Cu Σ5(310) with Y was studied in VASP (PBEsol), where its grain boundary segregation energy equals -2.13 eV per solute, its embrittling potency ΔE_emb equals -0.547 eV per solute, its E_seg (weakest-bound solute) equals -2.13 eV and its GB expansion equals 1.35 angstrom.
Within VASP (PBEsol), the Σ3(112) Nb GB doped with two C atoms is found to have a grain boundary segregation energy of -0.412 eV per solute and an embrittling potency ΔE_emb of -0.530 eV per solute.